DFT results

1. zeta-niobium(V) oxide, hydrogen dopant on an oxygen site (H_O), 8f Wyckoff site, 2 Nb neighbours, mean distance 1.94 Å: HSE06 hybrid DFT (remark: the host's gap is unsure; this method missed its lab check) transition level below conduction band (+1/0) 0.41 eV
2. α-Al2O3 in R-3c, Os on Al's site, charge +2, spin 3/2, about C3 symmetry, nucleus: Al with 6 O at 1.80 to 2.07 Å, 2.9 Å from the atom with the most spin, mean of 3 alike: PBEsol on HSE06 geometries (remark: the isotropic part lacks core polarization) isotropic ²⁷Al hyperfine coupling a 7.47 MHz, axial ²⁷Al hyperfine coupling b (A∥ = a + 2b) 0.97 MHz